{"formula": "SiHBr3_ads → SiBr3_ads + H_ads on silicon-terminated Mo5Si3(110)", "xc": "harmonic transition-state theory on RPBE//rev-vdW-DF2", "remark": "the saddle is mainly another motion than the bond's breaking; the reactant is unbound in this method, so this means little", "log10(k_f/s⁻¹) at 200 °C": 10.8, "log10(k_f/s⁻¹) at 300 °C": 11.1, "log10(k_f/s⁻¹) at 400 °C": 11.3}
{"formula": "grain boundary diffusion of B along the Σ5 (310)[001] symmetric tilt grain boundary in fcc Ir", "xc": "GGA-PBEsol", "remark": "the same calculation in r2SCAN missed its lab check", "segregation energy relative to the most stable site in bulk Ir (negative = favourable) [eV]": -1.95}
{"formula": "clean Pt(111) single-crystal surface", "case": "ordered monolayer of the alkyne C8H6 (R-C≡CH → RCC* + ½ H2, R = phenyl), 4.28 molecules per nm², 2 per cell", "xc": "rev-vdW-DF2", "remark": "this kind of calculation missed its lab check; such changes were mostly too negative", "work function shift ΔΦ on coating [eV]": -2.58}
{"formula": "a-SiC:H with 42 at.% H (modeled as Si40C44H60)", "case": "reaction Si-Si + HBr → Si-Br + H-Si of one molecule with one Si-Si bond, at one 2.31 Å bond picked as typical, with the attacked Si bonded to 1 H, 2 C and 1 Si, and the leaving Si to 2 C and 2 Si at angles of 103°, 113° and 114° to the bond, before the molecule comes", "xc": "r2SCAN+rVV10", "remark": "the glass is a bond-switching model", "Bader atomic charge Q of the attacked silicon centre [e]": 2.11, "Bader charge on the leaving Si atom [e]": 1.54}
{"formula": "amorphous In-Ga-Zn oxide (In:Ga:Zn = 3:1:2)", "case": "O atom (bonded to 2 In, 1 Ga and 1 Zn; 3.04 Å from the defect) at interstitial H (charge -1; as H on metal; nearest metals Zn at 1.7 Å, In at 1.8 Å, In at 2.8 Å, In at 2.8 Å and Ga at 3.4 Å)", "xc": "LAK on r2SCAN geometries", "remark": "such values missed their lab check; a learned potential made the glass; usually not the lowest form at this charge", "¹⁷O QCC (C_Q) [MHz]": 1.45}
{"formula": "adsorbed C2H5 on Al/Cu-terminated θ-CuAl2(101)", "case": "1.41 nm² cell", "xc": "rev-vdW-DF2", "remark": "not checked against measurements; the surface itself rearranges; at best metastable in rev-vdW-DF2; may be far too high, as forms that rebuild the surface were set aside", "average formation energy per adsorbed species at 9.2 per square nanometre, relative to CH4 and H2 in the gas phase [eV]": 1.75, "average formation energy per adsorbed species at 9.9 per square nanometre, relative to CH4 and H2 in the gas phase [eV]": 1.93}
{"formula": "non-crystalline In–Ga–Zn oxide with [In]:[Ga]:[Zn] = 2:1:2", "case": "O atom (bonded to 1 In and 3 Zn; 2.99 Å from the defect) at an O vacancy with one H 2.9 Å away (charge -1; as H on metal; the missing O was bonded to 2 Ga and 1 Zn; the metals nearest to the vacant site are In at 2.1 Å, In at 2.1 Å, Zn at 2.2 Å, Zn at 3.3 Å and Ga at 3.4 Å)", "xc": "HSE06 on r2SCAN geometries", "remark": "such values missed their lab check; a learned potential made the glass; it may ionize in a larger cell; metals trap two of the electrons, and in HSE06 such forms are almost never as stable as charge +1; includes a lasting rearrangement of the glass", "¹⁷O QCC (C_Q) [MHz]": -1.46}
{"formula": "amorphous In-Ga oxide (In:Ga = 3:1)", "case": "O atom (bonded to 3 In; 3.92 Å from the defect) at interstitial H (charge +1; as a hydroxyl; nearest metals In at 2.5 Å, In at 2.7 Å, In at 2.9 Å, In at 3.2 Å and In at 3.3 Å)", "xc": "r²SCAN", "remark": "not checked against measurements; a learned potential made the glass; without the cell's charged background, about 0.2 eV higher per unit of positive charge; with the core hole its sign may differ", "initial-state O 1s core-level shift (CLS) from the mean O binding energy in the defect-free film [eV]": -0.52, "initial-state O 1s core-level binding energy shift relative to the same atom in the defect-free structure [eV]": -0.06}
{"formula": "non-crystalline In–Ga–Zn oxide with [In]:[Ga]:[Zn] = 2:1:3", "case": "In atom (with a share of the trapped electrons; neighbours O at 2.17, 2.21 and 2.23 Å; nearest metal Zn at 2.85 Å; 1.56 Å from the defect) at an O vacancy holding one H (charge -1; as H on metal; the missing O was bonded to 1 In and 3 Zn; nearest metals In at 1.6 Å, Zn at 2.0 Å, Zn at 2.0 Å, Zn at 2.2 Å and Zn at 3.1 Å)", "xc": "r²SCAN", "remark": "not checked against measurements; a learned potential made the glass; it may ionize in a larger cell; metals trap two of the electrons, and in HSE06 such forms are almost never as stable as charge +1; without the cell's charged background, about 0.2 eV higher per unit of positive charge; with the core hole its sign may differ", "initial-state In 1s core-level shift (CLS) from the mean In binding energy in the defect-free film [eV]": 0.43, "initial-state In 1s core-level binding energy shift relative to the same atom in the defect-free structure [eV]": 0.34}
{"formula": "hexagonal La2O3", "sg": "P-3m1, No. 164", "case": "Ni incorporated on the La sublattice, net spin 3 μB at charge 0 and 2 μB at charge -1", "xc": "r²SCAN", "remark": "the carrier changes its orbital on the way; the host also self-traps holes; from an extrapolated curve; such barriers missed their lab check, and real ones can be far lower", "classical barrier to hole trapping by the defect in charge state -1, from configuration-coordinate curves [eV]": 0.03}
{"formula": "initially bare β-Si3N4(10-10), after replacing 2.3 N per nm² by 3 Br each", "case": "removal of one surface atom as SiBr4(g), 1.32 nm² cell", "xc": "r2SCAN+rVV10", "remark": "not checked against measurements; a rebuilt layer, which a real surface needn't reach; an upper bound", "removal energy at the easiest site found, with any ligands taken from the surface [eV]": 6.97}
{"formula": "amorphous SiO2 with 4.1 OH per nm²", "case": "band of the O-H stretch of OH bonded to Si (one mode per cell) at the reacting site after the step O-H* + (O)2Hf(C5H5)(NMe2)* → (O)3Hf(C5H5)* + HNMe2 (earlier: HfCp(NMe2)3 binds at O-H and loses NMe2 as HNMe2, then the grafted group loses NMe2 as HNMe2 to another O-H), 1.5 nm² cell", "xc": "rev-vdW-DF2", "remark": "one small patch, and a learned potential made the glass; the product may have lower forms", "mean internuclear distance r of the bonds taking part in the stretch [angstrom]": 0.972}
{"formula": "rutile TiO2", "sg": "P42/mnm", "case": "Cr on Ti's site, charge 0, spin 1, about C2 symmetry, nucleus: Cr with 6 O at 1.76 to 2.08 Å, part of the defect and with the most spin", "xc": "HSE", "net unpaired spin inside the atomic Voronoi polyhedron [electrons]": 2.026, "atomic s spin population ρ_s (PAW sphere) [electrons]": 0.018, "p-projected spin magnetization within the atom's PAW sphere [electrons]": 0.021, "integrated d spin density inside the atomic PAW sphere [electrons]": 2.013}
{"formula": "wurtzite GaN", "sg": "P63mc", "case": "Cu on Ga's site, neutral, 2 unpaired electrons, 1e20 defects/cm³", "xc": "r2SCAN + T-matrix and Boltzmann transport", "remark": "this method missed its lab check; leaves out scattering by the defect's spin or reorientation; rough, as its electronic state depends on the k-points", "average phonon-defect scattering rate at 1 THz due to force-constant changes only [ns⁻¹]": 0.28, "average phonon-defect scattering rate at 1.5 THz due to force-constant changes only [ns⁻¹]": 1.5, "average phonon-defect scattering rate at 2 THz due to force-constant changes only [ns⁻¹]": 5.2, "average phonon-defect scattering rate at 3 THz due to force-constant changes only [ns⁻¹]": 33, "average phonon-defect scattering rate at 4 THz due to force-constant changes only [ns⁻¹]": 66, "average phonon-defect scattering rate at 6 THz due to force-constant changes only [ns⁻¹]": 38}
{"formula": "gallium aluminum arsenide (Ga7AlAs8)", "sg": "F-43m, No. 216", "case": "Au incorporated on the Al sublattice, an ordered alloy", "xc": "r2SCAN with HSE06 band edges", "remark": "a further charge may be stable", "highest thermodynamically stable charge state [e]": 0.00, "lowest thermodynamically stable charge state [e]": -2}
{"formula": "diffusion of the interstitial C along the coincidence interface of tetragonal MoSi2(110) with bcc Ta(110)", "case": "matched at 3:7 surface cells, rotated by 24.7°, Ta strained by 1.4% and -3.1%", "xc": "r²SCAN", "remark": "this method missed its lab check; an idealized interface; the defect probably lies lower away from the interface", "energy barrier to migration along [-111] [eV]": 1.42, "migration energy barrier for the in-plane direction perpendicular to [-111] [eV]": 1.42, "lowest-direction migration energy relative to bulk [eV]": 0.90, "migration barrier in the easiest direction minus the bulk's, plus the segregation energy [eV]": -4.01}